| crystal | symmetry | case | theory | remark | result |
|---|---|---|---|---|---|
| t-tellurium | - | holes | HSE06 + spin-orbit coupling | - | Seebeck coefficient at 300 K (doping 1e+18 per cm³) 318 μV/K; Seebeck coefficient at 300 K (doping 1e+19 per cm³) 150 μV/K; Seebeck coefficient at 300 K (doping 1e+20 per cm³) 104 μV/K; Seebeck coefficient at 300 K (doping 1e+21 per cm³) 46 μV/K |
| I-copper tungsten sulfide | - | at T = 300 K | r2SCAN+rVV10 | - | lattice thermal conductivity (a) 9.9 W/(m K); lattice thermal conductivity (b) 9.9 W/(m K); lattice thermal conductivity (c) 1.7 W/(m K) |
| BaZn₂P₂ | I4/mmm | electrons | r2SCAN + spin-orbit coupling | The undoped crystal's own electrons and holes change the coefficient by 10 μV/K or more up to 10¹⁸ per cm³ at 300 K, up to 10¹⁹ at 600 K and up to 10¹⁹ at 900 K, and the second set's often at heavier doping and lower temperature too. Those values hang on the gap, and on giving electrons and holes the same relaxation time. r2SCAN usually makes a gap too narrow. HSE06 gives these bands a gap of 0.53 eV | Seebeck coefficient at 900 K (doping 1e+18 per cm³) -56 μV/K; Seebeck coefficient at 900 K (doping 1e+19 per cm³) -97 μV/K; Seebeck coefficient at 900 K (doping 1e+20 per cm³) -131 μV/K |
| Heusler Ru₂MnSi | - | - | r2SCAN | - | strongest Raman line 219 cm-1 |
| CaTiTeO₆ | P312 | at T = 300 K | r2SCAN | - | median free path (heat carriers) 30 nm; median speed (heat carriers) 3.1 km/s; median lifetime (heat carriers) 8.8 ps |
| beta-barium metaphosphate | - | at T = 300 K | r2SCAN | - | lattice thermal conductivity (a) 2.9 W/(m K); lattice thermal conductivity (b) 1.1 W/(m K); lattice thermal conductivity (c) 1.1 W/(m K) |
| Mg3ZnS4 | P-43m | - | r2SCAN | without LO-TO splitting | highest zone-center phonon frequency 345 cm-1 |
| In₃AlP₄ | P4̄3m | - | r2SCAN | signs depend on the cell's orientation | piezoelectric stress coefficient (e14) 0.02 C/m² |
| nitrate of potash | R3m | - | r2SCAN | - | highest phonon frequency 1465 cm-1; highest longitudinal phonon frequency at gamma 1465 cm-1; mean phonon frequency 481 cm-1; Debye temperature of the mean phonon frequency 923 K; widest phonon gap 519 cm-1; zero point energy 89.5 meV/atom |
| α-sodium vanadium trioxide | C2/c | - | r2SCAN | - | highest polar longitudinal frequency 1027 cm-1 |
| half-Heusler LuNiBi | - | holes | r2SCAN + spin-orbit coupling | The undoped crystal's own electrons and holes change the coefficient by 10 μV/K or more up to 10¹⁹ per cm³ at 300 K, up to 10²⁰ at 600 K and up to 10²⁰ at 900 K, and the second set's often at heavier doping and lower temperature too. Those values, of which some even have their sign reversed, hang on the gap, and on giving electrons and holes the same relaxation time. HSE06 gives these bands a gap of 0.09 eV | Seebeck coefficient at 300 K (doping 1e+18 per cm³) 83 μV/K; Seebeck coefficient at 300 K (doping 1e+19 per cm³) 217 μV/K; Seebeck coefficient at 300 K (doping 1e+20 per cm³) 87 μV/K; Seebeck coefficient at 300 K (doping 1e+21 per cm³) 23 μV/K |
| ScCrS₃ | R3̄ | at T = 600 K | r2SCAN | - | frequency below which heat is carried (50%) 74 cm-1; frequency below which heat is carried (90%) 195 cm-1 |